Au1 Co1 Na4 O5 (Cmcm, no. 63); DFT (r2SCAN); largest spin moment on one atom 2.805 μB
Ga2 Ir1 Sc1 (P2<sub>1</sub>/m, no. 11); PET-OMAD-S (machine-learned potential); volume 16.4 Å³/atom
rhombohedral LaGaO<sub>3</sub> (R-3c, no. 167), Ru dopant on a Ga site, 1 in 8; hybrid DFT (HSE06) (remark: doubtful); calculated widest gap near the Fermi level 2.215 eV [experiment: undoped LaGaO3 (orthorhombic perovskite, Pnma): band gap 4.4 eV]
As1 Cd1 P1 Pb1 (Cc, no. 9), (010) face, 4.3 Å film; PET-OMat-S (machine-learned potential); surface energy 0.36 J/m2
La2NiAl4Ge2 (I4/mmm), (100) surface, 8.5 Å film; DFT (LDA); calculated band gap 0.00 eV
Mg2 O3 Sr1 (Immm, no. 71); r²SCAN+D3(BJ)-ATM; calculated band gap 4.14 eV
Cl6 K1 V2 (P-31m, no. 162); DFT-PBEsol; calculated band gap 0.00 eV
Al2 Ga8 Zn1 (P4/mmm, no. 123), neutral Al vacancy, 33-atom cell, from the pure elements; mBEEF (remark: doubtful: it includes the strain energy of another functional's geometry); formation energy 0.17 eV
Ca2BiF (P21/c); hybrid DFT (HSE06); lattice constant a 9.049 Å; lattice constant b 6.697 Å; lattice constant c 7.159 Å; density 4.819 g/cm³; mean distance to the nearest neighbour 2.521 Å; β of the conventional cell 101.8 °
Ag2 Sr3 (R-3, no. 148); HISS; density of states within about 0.4 eV of the Fermi level 0.618 states/eV per atom
PtAu5Sn6Sb6 (R3), close pair; DFT-PBEsol; density of states within about 0.4 eV of the Fermi level 0.490 states/eV per atom
Br3 Gd5 O10 Se2 (C2/m, no. 12), Nb dopant on a Se site, 1 in 4; HISS; calculated gap between filled and empty levels 3.212 eV; net spin moment of the cell 69 μB; largest spin moment on one atom 6.936 μB